Within harmonic transition-state theory on rev-vdW-DF2, the N$_2$H$_4$* → 2 NH$_2$* step on Ru(0001) bearing an adlayer of 2.9 CH$_2$CHCH$_2$/nm² (1.02 nm² cell) (remark: this method missed its lab check on clean surfaces' barriers; any barrier to entering the layer is left out) is found to have a log10 of the reaction probability per collision from the gas (300 °C, if the layer doesn't block it) of 0.0.